Na3BiCd2O6 (C2/m, No. 12) was studied in HSE06, where its calculated energy gap equals 2.36 eV.